DFT results

[RPBE on r²SCAN+rVV10 geometries] isolated Ag atom on suspended defect-free graphene, strained 4% biaxially in tension (remark: not checked against measurements): barrier to pass through the sheet from where it lands = 10.12 eV
[RPBE//rev-vdW-DF2] SiBr2I2 surface species on a Mo3Si(110) slab with silicon termination (remark: the same calculation in rev-vdW-DF2 missed its lab check): adsorption energy (negative if bound) = -0.76 eV, formation energy (against HBr(g), SiH4(g), HI(g) and H2(g)) = -3.23 eV
[r²SCAN molecular dynamics] disilicon dinitride oxide, nitrogen recoil atom, sinoite-type, a > b > c, coordinated by 3 Si, 200-atom cell, T = 0 K, initial velocity along [0.34 0.45 -1], 51° from a bond vector toward a neighbor, aimed to miss the Si atom 1.1 Å ahead by 1.3 Å, one run at a recoil energy of 17.2 eV: closest O-Si approach in the cell = 1.54 Å, closest Si-Si approach in the cell = 2.58 Å
[DD-r²SCAN] aluminum nitride, Li_Al–H_i, charge-state-specific ground-state geometry (remark: not checked against measurements): transition level above valence band (0/-1) = 1.61 eV, pressure coefficient of the transition level's height above the valence band (0/-1) = -4 meV/GPa, pressure coefficient of the transition level's depth below the conduction band (0/-1) = 47 meV/GPa